| Formula | Functional | Remark | Result |
|---|---|---|---|
| amorphous Hf57Al43 oxynitride with 25% N | r2SCAN with HSE06's shift | a learned potential made the glass | computed Tauc gap 3.97 eV; refractive index at 633 nm 2.097 |
| amorphous B64H15Si14N7 at 2.358 g/cm³ | r2SCAN+rVV10 | a learned potential made the glass | Young's modulus 229 GPa; mean coordination 5.38; mean bond length 1.816 Å; formation energy 0.0607 eV/atom; pressure 4.4 GPa |
| amorphous hafnium niobium lanthanum aluminum oxide (Hf0.59Nb0.2La0.11Al0.1O1.995) | r2SCAN+rVV10 | a learned potential made the glass | density 7.490 g/cm³; Young's modulus 124 GPa; mean coordination of the cations 6.20; mean bond length 2.115 Å; formation energy -3.51 eV/atom |
| a-Si-Ba-O (cation ratio Si:Ba = 86:14) | r2SCAN+rVV10 | a learned potential made the glass | density 2.853 g/cm³; Young's modulus 59.4 GPa; mean coordination of the cations 4.46; mean bond length 1.903 Å; formation energy -3.02 eV/atom |
| amorphous Si40Al31Hf29 oxynitride with 26% N | r2SCAN+rVV10 | a learned potential made the glass | density 4.909 g/cm³; Young's modulus 127 GPa; mean coordination of the cations 4.68; mean bond length 1.879 Å; formation energy -2.69 eV/atom |
| amorphous aluminum tantalum oxide (Al0.57Ta0.43O1.93) | r2SCAN+rVV10 | a learned potential made the glass | density 5.803 g/cm³; Young's modulus 116 GPa; mean coordination of the cations 4.98; mean bond length 1.879 Å; formation energy -3.11 eV/atom |
| amorphous niobium hafnium tantalum oxide (Nb0.57Hf0.31Ta0.12O2.345) | r²SCAN | a learned potential made the glass | static dielectric constant 16.9 |
| a-IGTO (In:Sn:Ga = 64:24:12) | r2SCAN with HSE06's shift | a learned potential made the glass | refractive index at 633 nm 2.101 |
| amorphous germanium lanthanum titanium oxide (Ge0.53La0.26Ti0.21O1.87) | r2SCAN+rVV10 | a learned potential made the glass | density 4.782 g/cm³; Young's modulus 79.9 GPa; mean coordination of the cations 5.33; mean bond length 2.085 Å; formation energy -2.59 eV/atom |
| a-HfSiON (27.2 at.% Hf, 8.6 at.% Si, 49.4 at.% O and 14.8 at.% N) | r2SCAN with HSE06's shift | a learned potential made the glass | computed Tauc gap 4.13 eV; refractive index at 633 nm 2.110 |
| amorphous aluminum yttrium silicon oxide (Al0.63Y0.28Si0.09O1.545) | r2SCAN+rVV10 | a learned potential made the glass | density 3.673 g/cm³; Young's modulus 121 GPa; mean coordination of the cations 4.89; mean bond length 1.965 Å; formation energy -3.39 eV/atom |
| a-Se-Ge (12 at.% Ge, balance Se) | r2SCAN+rVV10 | a learned potential made the glass | density 4.194 g/cm³; Young's modulus 11.6 GPa; mean coordination 2.24; mean bond length 2.367 Å; formation energy -0.0171 eV/atom |
| non-crystalline TaGeNbPbOx (Ta:Ge:Nb:Pb = 54:22:18:6) | r²SCAN | a learned potential made the glass | static dielectric constant 17.4 |
| amorphous lanthanum hafnium scandium oxide (La0.69Hf0.23Sc0.08O1.615) | r²SCAN | a learned potential made the glass | static dielectric constant 24.6 |
| a-Se-Ge-As-In (15 at.% Ge, 12 at.% As and 7 at.% In, balance Se) | r2SCAN+rVV10 | a learned potential made the glass | density 4.405 g/cm³; Young's modulus 16.6 GPa; mean coordination 2.66; mean bond length 2.445 Å; formation energy -0.199 eV/atom |
| amorphous aluminum tantalum silicon oxide (Al0.4Ta0.31Si0.29O1.955) | a learned potential | - | density 4.121 g/cm³; number density 68.96 atoms/nm³; mean coordination of the cations 4.486 |
| amorphous silicon boron oxide (Si0.55B0.45O1.775) | r²SCAN | a learned potential made the glass | static dielectric constant 3.78 |
| amorphous Hf49Zr29Al22 oxide | r²SCAN | a learned potential made the glass | static dielectric constant 19.1 |
| a-SiON (35.2 at.% Si, 53.8 at.% O and 11 at.% N) | r²SCAN | a learned potential made the glass | static dielectric constant 4.42 |
| amorphous Ta80Ti20 oxide | r2SCAN+rVV10 | a learned potential made the glass | density 6.831 g/cm³; Young's modulus 97.1 GPa; mean coordination of the cations 5.60; mean bond length 1.949 Å; formation energy -3.07 eV/atom |
| amorphous In79Zn21 oxide | r2SCAN+rVV10 | a learned potential made the glass | density 6.768 g/cm³; Young's modulus 117 GPa; mean coordination of the cations 5.39; mean bond length 2.140 Å; formation energy -1.74 eV/atom |
| amorphous aluminum zinc boron barium oxide (Al0.72Zn0.12B0.11Ba0.05O1.415) | r²SCAN | a learned potential made the glass | static dielectric constant 9.50 |
| amorphous Si52H41N7 at 2.156 g/cm³ | r2SCAN with HSE06's shift | a learned potential made the glass; this method failed a lab check: refractive index | refractive index at 633 nm 3.195 |
| amorphous Al43Si38Zr10B9 oxide | r2SCAN with HSE06's shift | a learned potential made the glass | computed Tauc gap 5.91 eV; refractive index at 633 nm 1.652 |
| amorphous zinc tin gallium oxide (Zn0.49Sn0.39Ga0.12O1.45) | r2SCAN+rVV10 | a learned potential made the glass | density 6.130 g/cm³; Young's modulus 114 GPa; mean coordination of the cations 5.03; mean bond length 2.021 Å; formation energy -1.72 eV/atom |
| a-Hf-Zr-Si-O (cation ratio Hf:Zr:Si = 72:21:7) | r2SCAN with HSE06's shift | a learned potential made the glass | computed Tauc gap 5.33 eV; refractive index at 633 nm 2.077 |
| amorphous Ge28Sb18Se54 | r²SCAN | a learned potential made the glass | static dielectric constant 21.5 |
| a-SiB4C4.2N0.8 (mass density 2.921 g cm⁻³) | r2SCAN+rVV10 | a learned potential made the glass | Young's modulus 384 GPa; mean bond length 1.660 Å; formation energy 0.170 eV/atom; pressure 11 GPa |
| a-SiSe | r²SCAN | a learned potential made the glass | static dielectric constant 8.25 |
| a-SiON (39.5 at.% Si, 23.6 at.% O and 36.9 at.% N) | r2SCAN with HSE06's shift | a learned potential made the glass | computed Tauc gap 4.72 eV; refractive index at 633 nm 1.831 |
| amorphous As24Ga6Te46.2S23.8 | a learned potential | - | density 4.799 g/cm³; number density 32.56 atoms/nm³; mean coordination 2.512 |
| a-Zr-Sc-O (cation ratio Zr:Sc = 81:19) | r2SCAN with HSE06's shift | a learned potential made the glass | computed Tauc gap 5.13 eV; refractive index at 633 nm 2.196 |